{"formula": "intermetallic CdIn₂(001) surface", "sg": "C2/m, no. 12", "case": "15.2 Å thick layer", "xc": "DFT-PBEsol", "surface energy σ [J m⁻²]": 0.39}
{"formula": "NaAlSSe", "sg": "R3m", "case": "(11-20) surface, 16.2 Å film", "xc": "DFT-PBE", "remark": "doubtful: it includes the strain energy of another functional's geometry", "surface energy σ [J m⁻²]": 0.34}
{"formula": "tetragonal BaFe₂As₂(101) surface", "sg": "I4/mmm, no. 139", "case": "11.2 Å thick layer", "xc": "MACE-MPA-0 (machine-learned potential)", "surface energy σ [J m⁻²]": 0.96}
{"formula": "ordered Ge₀.₅SiSn₀.₅C(100) surface", "sg": "I4̄m2, no. 119", "case": "6.9 Å thick layer", "xc": "DFT-PBEsol", "surface energy σ [J m⁻²]": 1.33}
{"formula": "intermetallic Au₂AgSn(001) surface", "sg": "Cmcm, no. 63", "case": "7.4 Å thick layer", "xc": "PET-MAD-S 1.6 (machine-learned potential)", "surface energy σ [J m⁻²]": 0.58}
{"formula": "hafnium zirconium sulfide HfZr₂S₆", "sg": "P3̄m1, no. 164", "case": "(112̄0) face, 9.4 Å thick layer", "xc": "DFT-PBE", "remark": "doubtful: it includes the strain energy of another functional's geometry", "surface energy σ [J m⁻²]": -0.23}
{"formula": "lithium vanadium aluminum oxide Li₂VAlO₄", "sg": "Pmmn, no. 59", "case": "(100) face, 8.1 Å thick layer", "xc": "PET-OMat-S (machine-learned potential)", "surface energy σ [J m⁻²]": 0.58}
{"formula": "ordered Si₀.₅Ge₀.₅O₂(100) surface", "sg": "P2₁, no. 4", "case": "8.8 Å thick layer", "xc": "DFT-PBE", "surface energy σ [J m⁻²]": 1.19}
{"formula": "intermetallic Co₂Ag(110) surface", "sg": "I4/mmm, no. 139", "case": "5.7 Å thick layer", "xc": "PET-OMat-S (machine-learned potential)", "surface energy σ [J m⁻²]": 1.55}
{"formula": "In₃P₂As(112̄0) surface", "sg": "P3m1, no. 156", "case": "4.2 Å thick layer", "xc": "SevenNet-l3i5 (machine-learned potential)", "surface energy σ [J m⁻²]": 0.44}
{"formula": "intermetallic TaMn₂Al(110) surface", "sg": "Fm3̄m, no. 225", "case": "6.3 Å thick layer", "xc": "MACE-MPA-0 (machine-learned potential)", "surface energy σ [J m⁻²]": 2.34}
{"formula": "intermetallic Zr₄AgCu(100) surface", "sg": "C2/m, no. 12", "case": "11.4 Å thick layer", "xc": "DFT-r2SCAN", "remark": "doubtful: it includes the strain energy of another functional's geometry", "surface energy σ [J m⁻²]": 2.35}
{"formula": "Ga2AlSb3", "sg": "Imm2", "case": "(010) surface, 19.5 Å film", "xc": "PET-MAD-S 1.6 (machine-learned potential)", "surface energy σ [J m⁻²]": 0.55}
{"formula": "rutile TiO2", "sg": "P42/mnm", "case": "(001) surface, 4.4 Å film", "xc": "DFT-PBE", "remark": "doubtful: it includes the strain energy of another functional's geometry", "surface energy σ [J m⁻²]": 1.86, "experiment": "TiO2 (rutile, P42/mnm): mean surface energy = 2.2 J/m² (surface enthalpy)"}
{"formula": "intermetallic Li₃In(110) surface", "sg": "Fm3̄m, no. 225", "case": "9.4 Å thick layer", "xc": "WC", "remark": "doubtful: it includes the strain energy of another functional's geometry", "surface energy σ [J m⁻²]": 0.69}
{"formula": "hexagonal Na3P", "sg": "P63/mmc", "case": "(0001) surface, 4.4 Å film", "xc": "DFT-PBE", "surface energy σ [J m⁻²]": 0.33}